PbSb2O6-type CaSb$_2$O$_6$, Ca$_\text{Sb}$, in the growth regime where the defect forms most readily | r2SCAN with HSE06 band edges | formation energy at the VBM for charge state -2: 11.74 eV | formation energy at the VBM for charge state -3: 15.06 eV
rhombohedral Gd$_6$MoO$_{12}$ (R-3, #148), (0001)-oriented surface, top layer 3 O, then 3 O and 3 Gd | r2SCAN | magnetic moment within the atomic spheres of the uppermost Gd atoms: 6.82 μB
MoSTe (P6$_3$/mmc, #194), substitutionally disordered alloy | HSE06 | calculated band gap with SOC: 1.32 eV | calculated minimum direct band gap: 1.75 eV | calculated bandgap bowing coefficient b: 0.14 eV
orthorhombic Ti$_5$Si$_4$ (Pnma, #62), (010)-oriented surface, top layer Si, then Ti | r2SCAN | outward shift δz of outer Si atoms with respect to mid-slab: -0.05 Å